ZrO₂:La (Pca2₁, 6.25% cation-site substitution, 1.56% of O sites vacant for charge balance), coherent with the (111) plane of the polar phase at +3% biaxial strain, in its own most stable orientation, one SQS supercell (Zr₃₀La₂O₆₃); DFT (r2SCAN) (remark: not checked against measurements); smallest of the three pseudocubic lattice parameters: 5.167 angstrom; intermediate pseudocubic lattice parameter: 5.225 angstrom; max(a_pc, b_pc, c_pc): 5.317 angstrom
AFE Pbca ZrO₂ containing substitutional N (3.12% of anion sites) and compensating O vacancies (1.56% of O sites), epitaxially constrained to the polar phase's -2% biaxially strained (111) plane, in its own most stable orientation, Zr₃₂O₆₁N₂ cell; DFT (PBEsol) (remark: not checked against measurements); smallest of the three pseudocubic lattice parameters: 5.005 angstrom; intermediate pseudocubic lattice parameter: 5.054 angstrom; max(a_pc, b_pc, c_pc): 5.206 angstrom